Task: estimate the r²SCAN with half a core hole result for an O atom (neighbours Ga at 1.87 Å (which has 4 O), In at 2.12 Å (5 O), In at 2.15 Å (5 O)) in amorphous InGaZnO_x (In/Ga/Zn molar ratio 2/2/1) (pristine, quenched model 2, 1 eV broadening, energies calibrated against the measured ZnO peak) (remark: not checked against measurements; a learned potential made the glass).
Answer: peak cross-section of the O K-edge absorption (1st of 4 peaks) 1.22 Mb, peak cross-section of the O K-edge absorption (2nd of 4 peaks) 0.76 Mb, peak cross-section of the O K-edge absorption (3rd of 4 peaks) 0.79 Mb and peak cross-section of the O K-edge absorption (4th of 4 peaks) 0.51 Mb

Q: What does r²SCAN give for hydrogen trapped by the titanium vacancy in Ti2CN in I4_1/amd (remark: not checked against measurements)?
A: The log10 of the vacancies per host atom needed to trap half of the H (100 °C) is -26.7, the log10 of the vacancies per host atom needed to trap half of the H (400 °C) is -14.9 and the log10 of the vacancies per host atom needed to trap half of the H (800 °C) is -9.5.

Task: estimate the optB88-vdW//rev-vdW-DF2 result for the reaction Ni(dmap)2* → Ni(CH3N(CH3)CHCH(CH3)O)(dmap)* + H* on Ni/Si-terminated NiSi(111) (dmap: 1-dimethylamino-2-propoxide) (remark: the same calculation in rev-vdW-DF2 missed its lab check; the surface itself rearranges; DFT didn't follow the whole path).
Answer: activation barrier from the adsorbed reactant 1.93 eV and energy of the transition state relative to the gas-phase reactant -0.86 eV

Task: estimate the ωB97M-V//ωB97X-D3(BJ) result for the reaction MoO2(NH2)(g) + e⁻ → MoO2⁺(g) + NH2⁻(g) + e⁻ (remark: not checked against measurements).
Answer: thermochemical threshold energy at 0 K 12.15 eV

Task: estimate the binary-encounter-Bethe (BEB) theory on Hartree-Fock orbitals with an ωB97M-V threshold result for gaseous MoO(acac)2 (name: bis(acetylacetonato)oxomolybdenum) (remark: not checked against measurements; its ionization threshold is unsure; Hartree-Fock's electronic state may differ from DFT's).
Answer: peak total electron-impact ionization cross section 33.5 Å² and electron energy at the peak of the ionization cross section 84 eV

Q: What does RPBE//rev-vdW-DF2 give for the reaction SiH2F* → SiHF* + H* on Si-terminated hexagonal MoSi2(10-11) (remark: not checked against measurements; the surface itself rearranges; a pose with a barely broken bond is lower)?
A: The reaction energy (each species adsorbed separately) is -0.64 eV.

Task: estimate the harmonic transition-state theory on optB88-vdW//rev-vdW-DF2 result for the Al(C2H5)2* + TaI5* → Al(C2H5)2I* + TaI4* step on the (110) surface of Al3Ta with Al termination (remark: the same calculation in rev-vdW-DF2 missed its lab check on barriers; further bonds break past the saddle).
Answer: log10 of the backward rate constant in s⁻¹ (300 °C, per site at unit coverages) -0.3

Q: What does r²SCAN give for an O atom (neighbours Ga at 1.91 Å (which has 4 O), In at 2.21 Å (4 O), In at 2.33 Å (6 O), In at 2.42 Å (6 O); 1.95 Å from the defect) at an O vacancy (charge +2; the missing O was bonded to 3 In and 1 Zn; nearest metals In at 2.2 Å, Zn at 2.3 Å, In at 2.4 Å, In at 2.6 Å and Ga at 3.1 Å) in amorphous InGaZnO4 (remark: not checked against measurements; a learned potential made the glass; without the cell's charged background, about 0.2 eV higher per unit of positive charge; with the core hole its sign may differ)?
A: The initial-state O 1s binding-energy shift (relative to its element's mean in the defect-free film) is 1.05 eV and the initial-state O 1s binding-energy shift (relative to the same atom without the defect) is 1.21 eV.

Task: estimate the scalar-relativistic r²SCAN result for an isolated system of one neutral lithium atom and one neutral scandium atom (lowest-energy electronic solution found, interaction potential in units of the bare nucleus–nucleus Coulomb energy) (remark: not checked against measurements).
Answer: screening function (0.07 Å apart) 0.626, screening function (0.1 Å apart) 0.531, screening function (0.125 Å apart) 0.469, screening function (0.15 Å apart) 0.419, screening function (0.2 Å apart) 0.341 and screening function (0.25 Å apart) 0.278

Q: What does PBE0-D3(BJ)//ωB97X-D3(BJ) give for the gas-phase oxidative addition WCp2 + H2O → WHCp2(OH) (remark: the same calculation in ωB97M-V missed its lab check on activation energies; strong spin-orbit coupling is left out)?
A: The activation enthalpy at 298 K (from separated reactants, singlet path) is 19.8 kJ/mol.

Task: estimate the rev-vdW-DF2//PBE0-D3(BJ) result for the gas-phase reaction AlH2(hfac) → AlH(hfac) + H (hfac: hexafluoroacetylacetonate) (remark: not checked against measurements).
Answer: reaction enthalpy at 298 K 273.5 kJ/mol

Task: estimate the transition-state theory on r²SCAN+rVV10 result for the reaction HfCp(NMe2)3 → Hf(C5H5)(NMe2)2* + NMe2* (HfCp(NMe2)3 = (cyclopentadienyl)tris(dimethylamido)hafnium) at a full inhibitor layer of acetic acid (bound by AcOH → C2H3O2* + ½ H2; 7.6 per nm²) on bare ruthenium(0001) (1.57 nm² slab cell, gas phase at 10 Pa) (remark: not checked against measurements; a structure isn't fully relaxed; a surface atom is drawn up, over an unknown barrier; from a constrained structure, not a true saddle; with estimated vibrations).
Answer: log10 of the prefactor of the reaction from the adsorbed state in s⁻¹ (250 °C) 8.4 and log10 of the rate constant of the reaction from the adsorbed state in s⁻¹ (250 °C) -60.1